{"compound": "wurtzite AlN", "space_group": "P63mc", "system": "scandium–yttrium complex (Sc_Al–Y_Al), charge -1, spin 1/2, about C1 symmetry, nucleus: N with 4 Al at 1.87 to 1.93 Å, 3.62 Å from the atom with the most spin", "method": "DD-PBE0 on HSE06 geometries", "remark": "the sign means little, as η is near 1", "CQ(¹⁴N) [MHz]": 0.13}